DFT results

BaMg2Rh2 (#139)
functional: r2SCAN
net moment: 0.00 μB per atom